First-principles data

| Formula | Space group | Case | Functional | Calculated direct gap E_g,dir [eV] |
|---|---|---|---|---|
| PbTi2O5 | Pmmn, orthorhombic | P = 6 GPa | evGW0@PBEsol | 4.302 |